Simulation summary

DFT-PBEsol run on w-AlN, H_i center, defect charge of -1 finished: interatomic separation r(H-Al) for the 3 Al atoms closest to H = 1.77 angstrom, k_stretch(H–Al) for the 3 nearest Al atoms = 2.3 eV/Å², interatomic separation r(H-N) for the 3 N atoms closest to H = 2.26 angstrom, k_stretch(H–N) for the 3 nearest N atoms = 2.7 eV/Å², hydrogen–nitrogen separation for the 4th to 6th closest neighbouring nitrogen atoms = 2.28 angstrom, radial spring constant between hydrogen and the 4th to 6th closest nitrogen atoms = 3.2 eV/Å²